First-principles data

With PET-OMat-S (machine-learned potential), we obtain for Cu2PbSeTe2 (Cmc21) a bulk elastic modulus of 44 GPa.

With PBE0, we obtain for VInF<sub>3</sub> (Pm-3m, cubic) a bulk elastic modulus of 74 GPa.

With hybrid DFT (HSE06), we obtain for HfTi<sub>2</sub>Al<sub>4</sub> (I4/mmm, tetragonal) a bulk elastic modulus of 121 GPa.

Calculations on KInO<sub>2</sub> (P-3m1, trigonal) with DFT (PBEsol) yield a bulk elastic modulus of 93 GPa.

With PET-OMAD-S (machine-learned potential), we obtain for Ti<sub>2</sub>Pd<sub>2</sub>InGa (P-6m2, hexagonal) a bulk elastic modulus of 139 GPa.

With DFT (PBEsol), we obtain for MgZn2CdS2Se2 (Pm) a bulk elastic modulus of 62 GPa.

With DFT (PBEsol), we obtain for NaGaGe (P6<sub>3</sub>/mmc, hexagonal) a bulk elastic modulus of 35 GPa.

With PET-OMAD-S (machine-learned potential), we obtain for Sc3Rh2In3 (P-62m) a bulk elastic modulus of 98 GPa.

Calculations on YSc<sub>5</sub>Al<sub>4</sub> (P4/mmm, tetragonal) with PET-OMat-S (machine-learned potential) yield a bulk elastic modulus of 64 GPa.

Calculations on RbKNaAs (F-43m, cubic) with DFT (PBEsol) yield a bulk elastic modulus of 18 GPa.

With Stillinger-Weber (force field), we obtain for Hg<sub>2</sub>CdSeTe<sub>2</sub> (Cm, monoclinic) a bulk elastic modulus of 45 GPa.

With PET-OMat-S (machine-learned potential), we obtain for Sc<sub>2</sub>HfN<sub>3</sub> (P-3m1, trigonal) a bulk elastic modulus of 215 GPa.

Calculations on La<sub>2</sub>AsO<sub>2</sub> (I4/mmm, tetragonal) with SevenNet-l3i5 (machine-learned potential) yield a bulk elastic modulus of 54 GPa.

With DFT (r2SCAN), we obtain for InCu<sub>2</sub>Bi (Pmmn, orthorhombic) a bulk elastic modulus of 80 GPa.

Calculations on Cd<sub>2</sub>Mg<sub>3</sub>S<sub>3</sub>Se<sub>2</sub> (R3m, rhombohedral) with PET-MAD-S 1.6 (machine-learned potential) yield a bulk elastic modulus of 54 GPa.

Calculations on MnRuPdAl (F-43m, cubic) with DFT (PBEsol) (remark: not the ground state) yield a bulk elastic modulus of 201 GPa.